Q: What does DFT-r2SCAN give for BeS2Te2Zn3 [Amm2, no. 38]?
A: The density is 4.857 g/cm³, the mean distance to the nearest neighbour is 2.350 Å, the lattice constant a is 4.012 Å, the lattice constant b is 7.963 Å, the lattice constant c is 11.23 Å and the mean distance from Te to its 4 nearest neighbours is 2.555 Å.

Task: estimate the DFT-HSE06 result for Au3Nb [P4/mmm, no. 123] (remark: doubtful: it includes the strain energy of another functional's geometry).
Answer: formation energy -0.1 eV/atom